DFT results

According to HSE06, a (11-20)-oriented rhombohedral Pb4SnSSe4 surface (R3m) (film thickness 4.3 Å) has an electron affinity of 3.0 eV.
At the HSE06 level, a (010)-oriented triclinic Na3LiWO5 surface (P-1) (film thickness 11.4 Å) shows a mean distance to the nearest neighbour of 1.982 Å, a distance between the film's outermost nuclei of 10.55 Å and a shortest distance between two atoms of 1.792 Å.
According to HSE06, the (101) surface of PdAg4Zn5 (P4/mmm) (9.1 Å film) (remark: doubtful: it includes the strain energy of another functional's geometry) has a surface energy of 1.2 J/m².
According to r2SCAN, La4Ni8AgAuSb6 (I-42m) has a volume of 20 Å³ per atom.
At the r2SCAN level, a substitutional molybdenum impurity at the bismuth site in monoclinic Ca2AlBiO6 (P2_1/c) (1/4 substitution) shows a net spin moment of the cell of 1 μB and a largest spin moment on one atom of 0.166 μB.
At the vdW-DF-C09 level, the neutral bismuth self-interstitial in tetragonal CsMg4SbBi2 (P4/mmm) (32 atoms per supercell, pure elements as reference) (remark: doubtful: it includes the strain energy of another functional's geometry) shows a formation energy of 1.5 eV.
According to PBEsol, monoclinic ordered Sr0.5Ca1.5Si0.75Ge0.25 (Pm) has a volume of 28 Å³ per atom.
At the PBEsol level, hexagonal Nb4SiC2P (P-6m2) shows a density of states within about 0.4 eV of the Fermi level of 0.358 states/eV per atom.